First-principles data

DFT-r2SCAN predicts that ScAl2In3N6 in P2/m (remark: doubtful: the cell and its end members may not have kept one structure) has a mixing energy relative to ScInN2 and AlInN2 in the P2/m structure of 49.31 meV atom⁻¹.